First-principles data

At the HSE06 level, the Al2V5 (100) surface (C2/m) (t_film = 4.6 Å) shows an E_vac − E_F of 3.8 eV.
At the LDA level, the ordered In0.5Ga0.5P0.5Sb0.5 (11-20) surface (P3m1) (t_film = 4.2 Å) shows a conduction band minimum below the vacuum level of 4.1 eV.
At the r2SCAN+SOC level, the point defect V_F^{×} in AgTeF6 (Fm-3m) (32-atom cell, chemical potentials of the pure elements) shows a formation enthalpy of 1.8 eV.
At the rev-vdW-DF2 level, Sn2Au2CuAg (Immm) (remark: doubtful: it relaxed to a cell whose proportions differ from the given one's by over 8%) shows a formation enthalpy of 0.0 eV atom⁻¹.
At the r2SCAN level, the (10-10) surface of MgIr2 (P63/mmc) (13.4 Å film) shows a surface energy of 2.0 J m⁻².
At the N12-SX level, the TiMgN2 (10-10) surface (R-3m) (t_film = 3.5 Å) shows an E_vac − E_VBM of 4.3 eV.
According to r2SCAN+D3(BJ), a sheet of Ta2WS5Se (Cm) (1 layer) has a mean density of states in a window of roughly ±0.2 eV centred on E_F of 0.543 states/eV per atom.
At the r2SCAN level, the point defect Sc_i^{×} in BiSn3Sc2 (I41/amd) (cell size N_atoms = 24) shows a mean density of states in a window of roughly ±0.4 eV centred on E_F of 0.475 states/eV per atom.
At the r2SCAN+rVV10 level, the point defect Te_W^{×} in ordered TiW0.5Mo0.5Te4 (P-6m2) (cell size N_atoms = 48) shows a mean density of states in a window of roughly ±0.4 eV centred on E_F of 0.415 states/eV per atom.
At the r2SCAN level, the lead monoselenide (10-10) surface (P63/mmc) (t_film = 14.6 Å) shows a conduction band minimum below the vacuum level of 4.2 eV. When PbSe (Fm-3m) is measured, the electron affinity is 4.2 eV.
According to PBEsol, In2CuSe3Cl (Cm) has a lowest zone-center optical phonon frequency (negative if imaginary) of 39.04 cm^-1.
According to SevenNet-l3i5 (machine-learned potential), the point defect Cs_Rb^{×} in HgRbCsTe (F-43m) (32-atom cell, chemical potentials of the pure elements) has a formation enthalpy of 0.0 eV.
At the PBEsol level, a neutral Ag-on-Zn antisite in LaAg2Zn (R-3m) (32-atom cell) shows a mean density of states in a window of roughly ±0.4 eV centred on E_F of 0.653 states/eV per atom.
According to HSE06, the point defect Hg_Ga in Ga2Se2Te (I41md) (1 in every 16 substituted) has a calculated widest band gap in the vicinity of the Fermi level of 2.097 eV, a net magnetic moment of the simulation cell (spin only) of 1 μB and a largest local spin magnetic moment μ_spin of 0.293 μB.
At the LDA level, the NiRu4Zr5 (110) surface (P4/mmm) (t_film = 9.1 Å) shows a mean density of states in a window of roughly ±0.2 eV centred on E_F of 0.802 states/eV per atom.
According to HSE06, the Pd3Co (100) surface (I4/mmm) (t_film = 5.7 Å) (remark: doubtful: it includes the strain energy of another functional's geometry) has a surface energy of 1.4 J m⁻².